{"compound": "Ba2Zn4In3Sn", "space_group": "P-4m2", "system": "gold at the zinc position (Au_Zn) (site 2 of 3), on 1 of 16 sublattice sites", "method": "WC", "density of states within about 0.4 eV of the Fermi energy [states/eV per atom]": 0.420}
{"compound": "Ta3MoS7Se", "space_group": "R3m", "system": "neutral antisite molybdenum on the tantalum sublattice (Mo_Ta) (site 2 of 3), 36 atoms per supercell", "method": "r²SCAN+D3(BJ)", "mean outward relaxation of the nearest neighbours around the defect [Å]": -0.033, "largest atomic shift in the host crystal [Å]": 0.036}